Q: What does r²SCAN+rVV10 give for a Si dangling bond (backed by three O) near the interface of SiO2 on the polar faces of 4H-SiC (4.6 Å into the amorphous SiO2 from interface 1, the Si face, (0001), of 4H-SiC against SiO2, total charge 0, reaction: Si-H + HCl → Si-Cl + H2) (remark: one path at one site in one model; the products have a lower arrangement; not checked against measurements)?
A: The reverse barrier is 2.30 eV and the energy difference between final and initial states, E_f − E_i is -0.77 eV.

Q: What does r2SCAN give for an O atom (bonded to 1 In, 1 Ga and 2 Zn; 3.30 Å from the defect) at interstitial H (charge -1; as a hydroxyl; nearest metals Ga at 2.4 Å, Ga at 2.5 Å, Zn at 2.6 Å, Zn at 2.7 Å and In at 2.8 Å) in amorphous mixed oxide of indium, gallium and zinc in the atomic proportions 1:3:2 (remark: such values missed their lab check; a learned potential made the glass; metals trap two of the electrons, and in HSE06 such forms are almost never as stable as charge +1)?
A: The ¹⁷O NMR quadrupolar coupling parameter C_Q is -2.09 MHz and the electric-field-gradient (EFG) asymmetry η is 0.65.

Q: What does HSE06-D3(BJ)//r²SCAN+rVV10 give for the reaction Al* + 3 F* + Hhfac(g) → Al vacancy + AlF2(hfac)(g) + HF(g) at a top Al atom (originally bonded to 3 O and 3 F) on fluorinated α-Al2O3(0001) with 15.3×10¹⁴ F/cm² (1.37 nm² surface cell) (remark: r2SCAN+rVV10 missed its lab check on which materials etch)?
A: The overall reaction energy per removed atom is 3.67 eV.

Task: estimate the PBE0-D3(BJ)/SMD//B3LYP-D4 result for the Ga-N bond-breaking step in wet etching of GaN (modeled by the GaCl2(H2O)-NH2 cluster) by liquid water (hydrolysis in pure water, 3 additional explicit water molecules) (remark: this method missed its lab check; includes the metal's uptake of water; the metal may hold too few waters).
Answer: relative Gibbs energy of the pre-reactive complex (25 °C, separated reactants as zero) 10.3 kJ/mol, ΔG‡ (Ga–N cleavage, 25 °C, vs. separated reactants) 50.3 kJ/mol and Gibbs free energy change from the separated reactants to the product complex at 25 °C 1.1 kJ/mol